Crystal & Symmetry & Case & Functional & Remark & Result \\
\hline
Ni(111) with adsorbed CH$_3$C(O)NCH$_2$ & - & - & detailed balance with unit sticking on RPBE//rev-vdW-DF2 & the same calculation in rev-vdW-DF2 missed its lab check on binding energies & common logarithm of the desorption rate coefficient k$_{des}$ in s⁻¹ at 200 °C 10.5; common logarithm of the desorption rate coefficient k$_{des}$ in s⁻¹ at 300 °C 11.9; common logarithm of the desorption rate coefficient k$_{des}$ in s⁻¹ at 400 °C 12.9 \\
indium–mercury neutral-atom pair in isolation & - & lowest state found, head-on (180° c.m. scattering), c.m. energies & scalar-relativistic r2SCAN & not checked against measurements & classical turning point at 1000 eV 0.764 Å; classical turning point at 3000 eV 0.562 Å \\
product complex of the gas-phase oxygen transfer MoO2I2 + CO → MoOI2 + CO2 & - & S = 0 & PW6B95-D3(BJ)//ωB97X-D3(BJ) & not checked against measurements; spin-contaminated & ΔH(298 K) relative to separated reactants 35.5 kJ mol⁻¹ \\
loss of one O atom from adsorbed CO$_2$ to the Mo(110) surface, leaving CO* and O*, at an oxygen precoverage of 6.2 atoms per nm² & - & surface cell area 1.12 nm² & RPBE//rev-vdW-DF2 & the layer rearranges into a higher form than its reference, and a lower one may exist & activation energy from the adsorbed reactant 0.29 eV; reverse activation barrier from the separately adsorbed products 1.88 eV; ΔE$_{TS}$ relative to the clean surface (gas-phase reference for both) 0.74 eV \\
amorphous mixed oxide of indium, gallium and zinc in the atomic proportions 1:1:2 & - & O atom (bonded to 1 In, 2 Ga and 1 Zn; 3.14 Å from the defect) at an O vacancy holding one H (charge -1; as H on metal; the missing O was bonded to 1 In and 2 Zn; nearest metals Zn at 1.6 Å, Zn at 1.9 Å, In at 2.0 Å, Zn at 3.0 Å and Zn at 3.1 Å) & DFT (r2SCAN) & such values missed their lab check; a learned potential made the glass; it may ionize in a larger cell; metals trap two of the electrons, and in HSE06 such forms are almost never as stable as charge +1 & ¹⁷O quadrupole coupling constant (C_Q) 3.25 MHz; quadrupolar asymmetry parameter η$_Q$ 0.77 \\
bare Si(100), with buckled dimers (p(2×2)) & - & C atom (bonded to 3 H and C; one of 2 alike) of intact adsorbed iPrOH, coverage 0.85 per nm² & PBEsol ΔSCF on r2SCAN+rVV10 geometries & not checked against measurements & core-level C 1s binding-energy shift (relative to C bonded to 3 H and C in gaseous iPrOH) -0.14 eV \\
SiI$_4$ adsorbed on Si-terminated PtSi(011) (axes b < a < c) & - & - & rev-vdW-DF2 & this method missed its lab check; a pose with a barely broken bond is lower; some starts fell apart, so it may be short-lived & ΔE$_{ads}$ (negative for stable adsorption) -0.72 eV; formation energy referenced to gas-phase HI, SiH$_4$ and H$_2$ -3.38 eV \\
Hf$_{0.5}$Zr$_{0.5}$O$_2$ (polar orthorhombic Pca2₁) doped with Ga on 6.25% of the cation sublattice and charge-balanced by vacancies on 1.56% of O sites & - & epitaxially strained to the (111) plane of the polar phase at +2% biaxial strain, in its own lowest-energy orientation, single Hf$_{15}$Zr$_{15}$Ga$_2$O$_{63}$ SQS & DFT-PBEsol & not checked against measurements & shortest axis of the pseudocubic unit cell 5.054 Å; intermediate pseudo-cubic cell parameter 5.079 Å; longest pseudocubic lattice constant 5.285 Å \\
bixbyite In2O3 & Ia-3 & Ti on In's site next to a vacancy of In, in its lowest form at each charge & hybrid DFT (HSE06) & not checked against measurements & lowest principal value of the defect elastic dipole, q = -2, Fermi energy at the valence-band maximum (expansion positive) -5.1 eV; median eigenvalue of P$_{ij}$ for q = -2 and E$_F$ = E$_v$ (positive = lattice expansion) -1.1 eV; largest principal value of the elastic dipole tensor in charge state -2 with the Fermi level at the VBM (positive for lattice expansion) 2.2 eV \\
adlayer of MoCp on Si-terminated hexagonal MoSi2(10-11) & - & surface cell area 1.78 nm² & optB88-vdW//rev-vdW-DF2 & not checked against measurements; the surface itself rearranges; at best metastable in rev-vdW-DF2; may be far too high, as forms that rebuild the surface were set aside & adsorbate formation energy averaged over the layer, 5.6 nm⁻², with chemical potentials set by Mo(s), CH$_4$(g) and H$_2$(g) 5.87 eV \\
Ti(CH3NCH2)(N(CH3)2)3 adsorbed on Si-terminated TiSi(210) (axes b < c < a) & - & - & r2SCAN+rVV10//rev-vdW-DF2 & the same calculation in rev-vdW-DF2 missed its lab check & ΔE$_f$ [Ti(s), CH$_4$(g), NH$_3$(g), H$_2$(g) reference] 4.95 eV \\
low-density amorphous InGaZnO$_4$ (4.75 g/cm³) & - & In atom (neighbours O at 2.05, 2.13, 2.13, 2.15 and 2.20 Å; nearest metal Zn at 2.92 Å; 4.19 Å from the defect) at an O vacancy (charge +1; the missing O was bonded to 2 In, 1 Ga and 1 Zn; nearest metals Ga at 2.1 Å, In at 2.1 Å, Zn at 2.6 Å, In at 2.6 Å and Zn at 3.5 Å) & LAK on r2SCAN geometries & not checked against measurements; a learned potential made the glass; the isotropic part lacks core polarization; this form is never the stable one in HSE06 & A$_{iso}$(¹¹⁵In) 77.8 MHz; ¹¹⁵In HFCC (smallest-magnitude principal component) 76.9 MHz; ¹¹⁵In HFCC (intermediate-magnitude principal component) 77.3 MHz; A$_{max}$(¹¹⁵In) (hyperfine principal value of largest magnitude) 79.2 MHz \\